First-principles data

Calculations on AsGeNSr2 (space group P21/m, no. 11) with r2SCAN meta-GGA yield an electron effective mass along the b axis of 0.13 m_e, an effective electron mass at 24° to the a* axis of 0.45 m_e and an electron effective mass at 24° from the c axis of 1.5 m_e. Calculations on Bi2InP2Pt7 (space group I4/mmm, no. 139) with r2SCAN meta-GGA yield a reflectivity (450 nm) of 63 %, a reflectivity (550 nm) of 65 %, a reflectivity (633 nm) of 62 % and a reflectivity (650 nm) of 61 %.